DFT results

formula	symmetry	method	result
CsSH	#87	r2SCAN+rVV10	atomic volume 25.2 Å³/atom
RbEuTe₂O₈	#15	r²SCAN	Eu spin moment magnitude (with SOC) 5.89 μB; total spin magnetization with SOC 5.98 μB per formula unit
Cs₈Bi₂Te	#71	r2SCAN+rVV10	Te 5s orbital occupancy per atom 1.9; occupied Te 5s band center relative to the valence band maximum -10.45 eV; Te 5p orbital occupancy per atom 5.3; occupied Te 5p band center relative to the valence band maximum -1.97 eV
CsGdZnTe3	Cmcm	r2SCAN+rVV10	Cs 5p orbital occupancy per atom 6.0; occupied Cs 5p band center relative to the valence band maximum -8.47 eV; Gd 5d orbital occupancy per atom 1.9; Gd 4f orbital occupancy per atom 7.1; occupied Gd 4f band center relative to the valence band maximum -5.11 eV; Zn 3d orbital occupancy per atom 10
Ni₂RuIrAl₄	#166	r²SCAN	mean atoms-in-molecules (AIM) basin volume for Ni 14.7 Å^3; mean atoms-in-molecules (AIM) basin volume for Ru 24.8 Å^3; mean atoms-in-molecules (AIM) basin volume for Ir 27.0 Å^3; mean atoms-in-molecules (AIM) basin volume for Al 5.0 Å^3
Li₂NpO₄	#74	r²SCAN	theoretical smallest valence-to-conduction band separation at the same k-point 1.49 eV; theoretical band gap with SOC 1.21 eV
SrYOsO₆	#163	HSE	theoretical Eg 0.73 eV
V4SiSb2	I4/mcm	r²SCAN	formation energy per atom -0.40 eV atom⁻¹